First-principles data

When rhombohedral BaCClHf in R3m, no. 160 is calculated with DFT-PBEsol, the E_f is -1.04 eV atom⁻¹. When trigonal CdSeTeZn in P3m1, no. 156 is calculated with DFT-PBEsol, the E_f is -0.49 eV atom⁻¹.